First-principles data

With binary-encounter-Bethe (BEB) theory on G0W0 levels//ωB97X-D3(BJ), we obtain for gaseous GeMe3(CH2tBu) (name: trimethyl(neopentyl)germane) (remark: this method missed its lab check) a peak total electron-impact ionization cross section of 28.5 Å². With binary-encounter-Bethe (BEB) theory on G0W0 levels//ωB97X-D3(BJ), we obtain for gaseous Se(NEtMe)(OH) (name: (ethylmethylamido)(hydroxo)selenium) (remark: this method missed its lab check) a peak total electron-impact ionization cross section of 17.6 Å². Calculations on gaseous Ga(GeH3)Cl2 (name: dichloro(germyl)gallium) with binary-encounter-Bethe (BEB) theory on Hartree-Fock orbitals with an ωB97M-V threshold (remark: this method missed its lab check) yield a peak total electron-impact ionization cross section of 13.1 Å². With binary-encounter-Bethe (BEB) theory on G0W0 levels//ωB97X-D3(BJ), we obtain for gaseous InCpMe2 (name: (cyclopentadienyl)dimethylindium) (remark: this method missed its lab check) a peak total electron-impact ionization cross section of 23.9 Å². With binary-encounter-Bethe (BEB) theory on Hartree-Fock orbitals with an ωB97M-V threshold, we obtain for gaseous PbI4 (name: lead tetraiodide) (remark: this method missed its lab check; too low, as an outer core shell is left out) a peak total electron-impact ionization cross section of 25.7 Å². Calculations on gaseous Ga(NEt2)2 (name: bis(diethylamido)gallium) with binary-encounter-Bethe (BEB) theory on G0W0 levels//ωB97X-D3(BJ) (remark: this method missed its lab check) yield a peak total electron-impact ionization cross section of 32.7 Å². Calculations on gaseous BMe(PH3) (name: methyl(phosphine)boron) with binary-encounter-Bethe (BEB) theory on Hartree-Fock orbitals with an ωB97M-V threshold (remark: this method missed its lab check; a ground state's spin is unsure) yield a peak total electron-impact ionization cross section of 10.4 Å². With binary-encounter-Bethe (BEB) theory on G0W0 levels//ωB97X-D3(BJ), we obtain for gaseous CoCp(CO)(NCMe) (name: (acetonitrile)(carbonyl)(cyclopentadienyl)cobalt) (remark: not checked against measurements; a ground state's spin is unsure) a peak total electron-impact ionization cross section of 27.3 Å² and an electron energy at the peak of the ionization cross section of 83 eV. Calculations on gaseous SnMeBr (name: bromo(methyl)tin) with binary-encounter-Bethe (BEB) theory on G0W0 levels//ωB97X-D3(BJ) (remark: this method missed its lab check) yield a peak total electron-impact ionization cross section of 12.5 Å². With binary-encounter-Bethe (BEB) theory on Hartree-Fock orbitals with an ωB97M-V threshold, we obtain for gaseous SbBr3 (name: antimony tribromide) (remark: this method missed its lab check) a peak total electron-impact ionization cross section of 15.7 Å². With binary-encounter-Bethe (BEB) theory on G0W0 levels//ωB97X-D3(BJ), we obtain for gaseous ZrCp(NMe2)3 (name: (cyclopentadienyl)tris(dimethylamido)zirconium) (remark: not checked against measurements) a peak total electron-impact ionization cross section of 44.6 Å² and an electron energy at the peak of the ionization cross section of 72 eV. Calculations on gaseous CBr2I (name: dibromoiodomethyl radical) with binary-encounter-Bethe (BEB) theory on Hartree-Fock orbitals with an ωB97M-V threshold (remark: this method missed its lab check) yield a peak total electron-impact ionization cross section of 14.4 Å². Calculations on gaseous MoF3Cl2 (name: dichlorotrifluoromolybdenum) with binary-encounter-Bethe (BEB) theory on G0W0 levels//ωB97X-D3(BJ) (remark: not checked against measurements) yield a peak total electron-impact ionization cross section of 14.0 Å² and an electron energy at the peak of the ionization cross section of 90 eV. Calculations on gaseous AsF2Br (name: bromodifluoroarsine) with binary-encounter-Bethe (BEB) theory on G0W0 levels//ωB97X-D3(BJ) (remark: this method missed its lab check) yield a peak total electron-impact ionization cross section of 9.33 Å². With binary-encounter-Bethe (BEB) theory on Hartree-Fock orbitals with an ωB97M-V threshold, we obtain for gaseous Se(CF3) (name: (trifluoromethyl)selenium) (remark: this method missed its lab check) a peak total electron-impact ionization cross section of 7.49 Å². Calculations on gaseous Ru(Me-amd)(CO) (name: carbonyl(N,N'-dimethylacetamidinato)ruthenium) with binary-encounter-Bethe (BEB) theory on G0W0 levels//ωB97X-D3(BJ) (remark: not checked against measurements) yield a peak total electron-impact ionization cross section of 26.9 Å² and an electron energy at the peak of the ionization cross section of 74 eV. With binary-encounter-Bethe (BEB) theory on G0W0 levels//ωB97X-D3(BJ), we obtain for gaseous SnH3(OiPr) (name: trihydrido(isopropoxo)tin) (remark: this method missed its lab check) a peak total electron-impact ionization cross section of 15.7 Å². With binary-encounter-Bethe (BEB) theory on G0W0 levels//ωB97X-D3(BJ), we obtain for gaseous La(iPrCp) (name: (isopropylcyclopentadienyl)lanthanum) (remark: not checked against measurements; a ground state's spin is unsure; spin-contaminated) a peak total electron-impact ionization cross section of 29.9 Å² and an electron energy at the peak of the ionization cross section of 61 eV. Calculations on gaseous BCl(NMe2)2 (name: chlorobis(dimethylamino)borane) with binary-encounter-Bethe (BEB) theory on G0W0 levels//ωB97X-D3(BJ) (remark: this method missed its lab check) yield a peak total electron-impact ionization cross section of 22.3 Å². With binary-encounter-Bethe (BEB) theory on G0W0 levels//ωB97X-D3(BJ), we obtain for gaseous IrMe2 (name: dimethyliridium) (remark: not checked against measurements) a peak total electron-impact ionization cross section of 15.0 Å² and an electron energy at the peak of the ionization cross section of 68 eV. Calculations on gaseous Cd(OH)2 (name: dihydroxocadmium) with binary-encounter-Bethe (BEB) theory on G0W0 levels//ωB97X-D3(BJ) (remark: this method missed its lab check) yield a peak total electron-impact ionization cross section of 8.89 Å². With binary-encounter-Bethe (BEB) theory on G0W0 levels//ωB97X-D3(BJ), we obtain for gaseous ReOCl (name: chlorooxorhenium) (remark: not checked against measurements) a peak total electron-impact ionization cross section of 10.5 Å² and an electron energy at the peak of the ionization cross section of 74 eV. With binary-encounter-Bethe (BEB) theory on G0W0 levels//ωB97X-D3(BJ), we obtain for gaseous Al(NCO)3 (name: tris(isocyanato)aluminium) (remark: this method missed its lab check) a peak total electron-impact ionization cross section of 15.6 Å². With binary-encounter-Bethe (BEB) theory on Hartree-Fock orbitals with an ωB97M-V threshold, we obtain for gaseous SiH2ClI (name: chloroiodosilane) (remark: this method missed its lab check) a peak total electron-impact ionization cross section of 12.0 Å².